{"formula": "Y₄Pd₂Ag", "sg": "R-3m, rhombohedral", "case": "Co incorporated on the Pd sublattice, 1/8 substitution", "xc": "PET-OMat-S (machine-learned potential)", "substitution energy [eV]": 1.33}
{"formula": "(100) Pd₄AuSn surface", "sg": "C2/m, monoclinic", "case": "16.7-Å-thick slab", "xc": "r2SCAN meta-GGA", "work function [eV]": 4.48}
{"formula": "V₁₂MnAl₃", "sg": "Pmmm, orthorhombic", "case": "neutral Al vacancy (site 2 of 2), 32-site supercell, all Δμ = 0 relative to the elemental phases", "xc": "MS-PBEl", "remark": "doubtful: it includes the strain energy of another functional's geometry", "formation energy [eV]": 3.81}
{"formula": "CrPdAs", "sg": "Pnma", "xc": "PET-OMat-S (machine-learned potential)", "volume [Å³/atom]": 15.7}